Calculated properties

According to r²SCAN, Ti6TaAl3 (P21/m) has an E_form of -0.27 eV per atom.

According to r²SCAN, CaYAgSe2S (Cmcm) has an E_form of -1.71 eV per atom.

According to r²SCAN, Y2ZrAlN (P4/mmm) has an E_form of -0.98 eV per atom.

At the r²SCAN level, YSc2S3 (P-3m1) shows an E_form of -2.15 eV per atom.

At the r2SCAN+rVV10 level, TlHg2InCl4 (P1) shows an E_form of -0.94 eV per atom.

According to r2SCAN+U, Cu2InRuO6 (C2/c) has an E_form of -1.09 eV per atom.

At the r²SCAN level, Ce2AgO2Se2 (P-4m2) shows an E_form of -2.50 eV per atom.

At the r2SCAN+U level, Li4CoF7 (Imm2) shows an E_form of -2.81 eV per atom.

At the r²SCAN level, Y3Pd12Sb (P4/mmm) shows an E_form of -0.76 eV per atom.

At the r2SCAN+rVV10 level, LaAcS4 (Cm) shows an E_form of -2.12 eV per atom.

According to r²SCAN, La2Pd4Zn3Al (P-4m2) has an E_form of -0.72 eV per atom.

According to r²SCAN, Mg2Fe3Sn (R-3m) has an E_form of 0.10 eV per atom.